Computed values

Task: estimate the ωB97M-V//ωB97X-D3(BJ) result for the gas-phase ion-pair formation e⁻ + SeCl(OiPr) → Se(OiPr)⁺ + Cl⁻ + e⁻ (remark: not checked against measurements).
Answer: thermochemical threshold energy at 0 K 7.43 eV

Task: estimate the LC-ωPBE-D3(BJ)/SMD//B3LYP-D4 result for the aqueous cleavage of the Si-C bond of Si(OH)3-C2H5 (a cluster model of a low-k film, as made or after a plasma) by OH⁻ (3 additional explicit water molecules, 1 M etchant, associative mechanism) (remark: this method missed its lab check).
Answer: Gibbs energy barrier at 25 °C (largest rise from the reactants or any minimum reached first) 148.3 kJ/mol and log10 of the Eyring rate per bond in s⁻¹ (25 °C, 1 mol/L of etchant) -13.2